Crystal & Symmetry & System & Functional & Remark & Result \\
\hline
bare Si(100) p(2×2) surface with tilted dimers & - & Cl atom (in Cl3W; bonded to W) of reacted WCl5 (split into Cl3W (on Si) and 2 × Cl (on Si)), surface coverage 0.85 nm⁻² & r2SCAN ΔSCF on r2SCAN+rVV10 geometries & its lab check passed, but had no case like this; other products may be lower; less sure, as electrons probably drifted into a level that the hole pulls down & E_B(Cl 2p3/2) (adsorbate-free surface E_vac = 0, calibrated to one experimental line) 203.90 eV \\
α-cristobalite SiO2(101) with 4.9 single silanols per nm² & - & C atom (in C8H17FeN2; bonded to H, N and 2 C; one of 2 alike) of the adsorbed product of the step O-H* + Fe(iPr-amd)2 → O-Fe(iPr-amd)* + HiPr-amd (iPr-amd = N,N'-diisopropylacetamidinato), coverage 0.61 per nm² & r2SCAN ΔSCF on r2SCAN+rVV10 geometries & not checked against measurements; the product may have lower forms; less sure, as electrons probably drifted into a level that the hole pulls down & C 1s chemical shift referenced to the carbon atom bonded to 4 H in the free CH4 molecule 0.05 eV; electronic relaxation part of the carbon 1s XPS shift, referenced to C attached to 4 H in CH4 vapour -1.87 eV \\
amorphous indium-zinc oxide (1:3 In:Zn) & - & O atom (neighbours Zn at 1.89 Å (which has 4 O), Zn at 1.94 Å (3 O), In at 2.08 Å (5 O); 2.73 Å from the defect) at an O vacancy with one H 3.0 Å away (charge -1; as H on metal; the missing O was bonded to 1 In and 3 Zn; the metals nearest to the vacant site are Zn at 1.4 Å, Zn at 1.5 Å, In at 2.1 Å, Zn at 2.5 Å and Zn at 3.2 Å) & HSE06 ΔSCF on r2SCAN geometries & not checked against measurements; a learned potential made the glass; it may ionize in a larger cell; metals trap two of the electrons, and in HSE06 such forms are almost never as stable as charge +1; without the cell's charged background, about 0.2 eV higher per unit of positive charge & O 1s BE shift vs. mean O BE of the defect-free film -0.93 eV \\
bare Si0.5Ge0.5(100), with buckled dimers (p(2×2)) & - & surface Ge atom (bonded to 3 Si, and to Hf of the adsorbate; 0.3 Å below the adsorbate-free surface's top heavy atom) beside intact adsorbed Hf(NMe2)4, coverage 0.82 per nm² & r2SCAN ΔSCF on r2SCAN+rVV10 geometries & its lab check passed, but had no case like this; one random arrangement of the alloy; a 3p hole stands in for the 3d one; a bond of the surface opens & E_B(Ge 3d5/2) (adsorbate-free surface E_vac = 0, calibrated to one experimental line) 33.24 eV; Ge 3d5/2 binding energy shift relative to the substrate peak -0.68 eV; Ge 3d5/2 XPS shift due to initial-state effects, measured from the substrate's own peak -0.71 eV; Ge 3d5/2 final-state shift vs. the substrate line 0.03 eV \\
bond-breaking step CH3CH(CH3)OH* → CH3C(CH3)OH* + hydrogen adatom on molybdenum (110) with a preadsorbed PF3 density of 3.6 nm⁻² & - & 1.12 nm² surface supercell & optB88-vdW//rev-vdW-DF2 & the same calculation in rev-vdW-DF2 missed its lab check on clean surfaces' barriers & E_a from the adsorbed reactant 1.11 eV; E_TS(covered) − E_TS(clean), both relative to the gas phase -0.30 eV \\
monoclinic hafnium dioxide & P21/c, no. 14 & Sc_{Hf}-Lu_{Hf} associate, charge -1, spin 1/2, about C1 symmetry, nucleus: Sc with 7 O at 2.06 to 2.25 Å, part of the defect, 2.1 Å from the atom with the most spin & PBEsol on HSE06 geometries & this charge is never the stable one & net spin within the atom's Voronoi cell -0.012 electrons \\
pristine (111) facet of Ir & - & ordered monolayer of the phosphonic acid C11H23O3P (R-PO(OH)2 → RPO3H* + ½ H2, R = undec-10-enyl), 1-molecule cell, 3.93 molecules/nm² & rev-vdW-DF2 & this kind of calculation missed its lab check & z_max(molecules) − z_max(uncoated surface), excluding H atoms 12.6 Å \\
monoclinic zirconium oxide & - & Ti_{Zr}-N_{O} associate, charge 0, spin 1/2, on the O site with 3 Zr at a mean 2.09 Å, about C1 symmetry, nucleus: O with 1 Ti at 1.86 Å and 2 Zr at 2.15 to 2.22 Å, 2.66 Å from the atom with the most spin & HSE06 & this charge is never the stable one & ¹⁷O HFC principal value A_ii (lowest in magnitude) -3.41 MHz; oxygen-17 hyperfine interaction tensor eigenvalue with the middle absolute value -4.03 MHz; ¹⁷O HFC principal value A_ii (greatest in magnitude) -31.6 MHz; core spin-polarisation contribution to A_iso(¹⁷O) 7.97 MHz \\
interstitial H in amorphous In-Sn-Zn oxide (In:Sn:Zn = 4:1:1) & - & Fermi level at the conduction band minimum, against ½H2 & HSE06 (relaxed in HSE06) & a learned potential made the glass; not checked against measurements; some of its traps are shallow in r2SCAN, and may ionise in a larger cell & standard deviation of the formation energy over sites, charge state -1 0.53 eV \\
CH3* on Ru(10-15) with C5H5 preadsorbed at 1.8 nm⁻² & - & 1.69 nm² surface supercell & r2SCAN+rVV10//rev-vdW-DF2 & the same calculation in rev-vdW-DF2 missed its lab check on clean surfaces; the clean surface's cell may differ in width & adsorption energy penalty vs. the clean surface (positive = weaker binding) -0.02 eV \\
tantalum occupying one tungsten site in a single layer of 2H-WSe2 in vacuum with both in-plane lattice constants expanded by 4% & - & - & r2SCAN+rVV10 & a lower bound, as the guest's own compounds aren't counted; not checked against measurements & defect formation energy in the neutral charge state, W-rich limit, bulk bcc Ta as the Ta reservoir -1.12 eV; defect formation energy in the neutral charge state, Se-rich limit, bulk bcc Ta as the Ta reservoir -2.61 eV \\
ordered Ga0.875Al0.125As & F-43m, no. 216 & La_{Al} defect, atomically ordered alloy & HSE06 & a further charge may be stable & only stable charge state 0.00 e \\